Calculated properties

DFT (r2SCAN) run on interstitial molecular N₂ in amorphous indium zinc oxide (In:Zn = 1:3), charge 0, as an N2 molecule, with N bonded to no metal, and N bonded to Zn at 2.27 Å (remark: a learned potential made the glass) finished: internuclear separation of the bonded N–N pair = 1.098 Å, highest defect-mode frequency in the harmonic, fixed-host approximation = 2326 1/cm, average Bader effective charge of the N in question = -0.07 e